Calculated properties

[r2SCAN+U] AgCrF4 (P21/c): rms displacement at 298 K (F, a) = 0.128 Å, rms displacement at 298 K (F, b) = 0.127 Å, rms displacement at 298 K (F, c) = 0.119 Å
[DFT-r2SCAN] LiHF₂ (R3̄m): rms displacement at 298 K (Li, c) = 0.143 Å, rms displacement at 298 K (Li, perpendicular to c) = 0.133 Å, rms displacement at 298 K (H, c) = 0.155 Å, rms displacement at 298 K (H, perpendicular to c) = 0.153 Å, rms displacement at 298 K (F, c) = 0.116 Å, rms displacement at 298 K (F, perpendicular to c) = 0.131 Å